Task: estimate the r²SCAN result for Na3NpHf2N6 (space group C2/m).
Answer: NN Np–N separation 2.12 angstrom, NN Hf–N separation 2.21 angstrom and NN Na–N separation 2.55 angstrom